{"compound": "bond scission of adsorbed Mo(CH2CHCH2)4 that gives Mo(CH2CHCH2)3(CH2CHCH)* and H* on molybdenum (110)", "method": "rev-vdW-DF2", "remark": "this method missed its lab check; the barrier may be too low, as DFT didn't follow the whole path", "activation barrier from the adsorbed reactant [eV]": 0.53, "energy of the transition state relative to the gas-phase reactant [eV]": -1.88}
{"compound": "missing O atom near the interface of amorphous Al2O3 with amorphous SiO2", "system": "4.7 Å into the amorphous SiO2 from interface 1, at a site bonded to 2 Si, Fermi level at the VBM of amorphous Al2O3, against O2 molecules", "method": "HISS", "remark": "one site in one model; a lower state of another sort isn't counted; not checked against measurements", "formation energy (charge +1) [eV]": 4.51}
{"compound": "single Pt atom on freestanding monolayer h-BN with a single B vacancy whose 3 rim atoms are exchanged for O", "system": "where it lands", "method": "r2SCAN+rVV10", "remark": "this method missed its lab check", "distance from the sheet's mid-plane [Å]": 1.99}
{"compound": "reaction Ti(N(CH3)2)2Cl* + Al(CH3)2Cl2* → Ti(N(CH3)2)2(CH3)Cl* + Al(CH3)Cl2* on Al-terminated γ-TiAl(110)", "method": "r2SCAN+rVV10//rev-vdW-DF2", "remark": "the same calculation in rev-vdW-DF2 missed its lab check; the energy of spin polarization is rev-vdW-DF2's; the program warned about an electronic state; close to its periodic image, so may depend on the cell's size; only an estimate, as no saddle converged; the slab's lower magnetic state isn't used", "activation barrier from the separately adsorbed reactants [eV]": 1.09}
{"compound": "Cl-loss channel forming Mo(CO)5⁻ in DEA to gaseous MoCl(CO)5", "method": "ωB97M-V//ωB97X-D3(BJ)", "remark": "not checked against measurements; far from the other functionals", "thermochemical threshold energy at 0 K [eV]": 1.05}
{"compound": "reaction SiCl4* → SiCl3* + Cl* on Si-terminated PtSi(011) (axes b < a < c) precovered with 15.8 Si per nm²", "system": "1.58 nm² cell", "method": "harmonic transition-state theory on RPBE//rev-vdW-DF2", "remark": "the search may have missed a lower arrangement of the layer; may be too fast, as any rise to the separated fragments isn't counted; the reactant is unbound in this method, so this means little", "log10 of the forward rate constant in s⁻¹ (200 °C)": 2.3, "log10 of the forward rate constant in s⁻¹ (300 °C)": 4.0, "log10 of the forward rate constant in s⁻¹ (400 °C)": 5.2}
{"compound": "the gas-phase dissociative ionization e⁻ + GeH(NMe2)2 → Ge(NMe2)2⁺ + H + 2 e⁻", "method": "ωB97M-V//ωB97X-D3(BJ)", "remark": "not checked against measurements", "thermochemical threshold energy at 0 K [eV]": 8.62}
{"compound": "La-for-Hf substitution in a metal-insulator-metal structure (TiN(111) electrodes, orthorhombic Hf0.5Zr0.5O2, 5.6 excess O per nm²)", "system": "2.8 Å from the electrode's outer plane at interface 1, at a site bonded to 7 O, 6.3×10¹³ per cm²", "method": "PBEsol", "remark": "one site in one model; the oxide holds a little charge at the Fermi level; only its sign was checked against measurements", "shift of the electron barrier (positive if the effective work function rises) [eV]": 0.08}